DFT results

With r2SCAN+rVV10, we obtain for the band of the bend of NH bonded to Hf and Si (one mode per cell) at the reacting site after the step N-Hf(NH2)(NEtMe)2* + NH3 → N-Hf(NH2)2(NEtMe)* + HNEtMe (earlier: Hf(NEtMe)4 binds at N-H and loses NEtMe as HNEtMe, then NH3 replaces the grafted group's NEtMe with NH2, releasing HNEtMe) on (0001) surface of β-Si₃N₄ bearing 6.0 NH₂ and 6.0 NH per square nanometer (A_cell = 1.5 nm²) (remark: such values missed their lab check in r2SCAN+rVV10; the product may have lower forms) a harmonic frequency ω of 988 cm^-1.